Simulation summary

Formula  Symmetry  System  Method  Remark  Overall ΔE per removed atom [eV]
bulk La2O3 crystal  P-3m1  etch reaction 1/2 La2O3(s) + 3 HCl(g) + pyridine(g) → LaCl3(py)(g) + 1.5 H2O(g) (py = pyridine)  ωB97M-V//r²SCAN+rVV10  only r2SCAN+rVV10 has a lab check's verdict  -0.76
bulk AlF3 crystal  R-3c  etch reaction AlF3(s) + 3 Htfac(g) → Al(tfac)3(g) + 3 HF(g) (tfac = trifluoroacetylacetonate)  ωB97M-V//r²SCAN+rVV10  only r2SCAN+rVV10 has a lab check's verdict  1.76
non-crystalline HfOF2  -  reaction Hf* + 4 F* + 4 HCOOH(g) → Hf vacancy + Hf(HCOO)4(g) + 4 HF(g) at a top Hf atom (originally bonded to 6 F), lateral cell area of 1.39 nm²  rev-vdW-DF2//r²SCAN+rVV10  r2SCAN+rVV10 missed its lab check on which materials etch; one site of one small amorphous model  3.17
bulk ScF3 crystal  Pm-3m  etch reaction ScF3(s) + CH3COOH(g) → ScF2(CH3COO)(g) + HF(g)  rev-vdW-DF2//r²SCAN+rVV10  only r2SCAN+rVV10 has a lab check's verdict  2.86
bulk BaF2 crystal  Fm-3m  etch reaction BaF2(s) + C2H6(g) → BaF(C2H5)(g) + HF(g)  RPBE//r²SCAN+rVV10  only r2SCAN+rVV10 has a lab check's verdict  5.69
CuCl2(001) slab  -  reaction Cu* + 2 Cl* + HNMe2(g) → Cu vacancy + CuCl(NMe2)(g) + HCl(g) at a top Cu atom (originally bonded to 4 Cl), lateral cell area of 1.67 nm²  RPBE//r²SCAN+rVV10  r2SCAN+rVV10 missed its lab check on which materials etch; a lower magnetic state may exist; its electronic state is in doubt  1.33
CoF2(110) slab  -  reaction Co* + 2 F* + Hacac(g) → Co vacancy + CoF(acac)(g) + HF(g) at a top Co atom (originally bonded to 5 F), lateral cell area of 1.25 nm²  rev-vdW-DF2//r²SCAN+rVV10  r2SCAN+rVV10 missed its lab check on which materials etch; its electronic state is in doubt  2.47
ZrO2(-111) (monoclinic, fluorinated surface, 18.0 F/nm²)  -  reaction Zr* + 4 F* + 4 Hacac(g) → Zr vacancy + Zr(acac)4(g) + 4 HF(g) at a top Zr atom (originally bonded to 6 F; already out on the surface, 6.4 Å from its lattice site), for a reconstructed variant of the surface, lateral cell area 1.33 nm²  RPBE//r²SCAN+rVV10  r2SCAN+rVV10 missed its lab check on which materials etch; the surface has many rebuilt forms, and lower ones may exist; the surface is metastable, as it has a lower form  2.88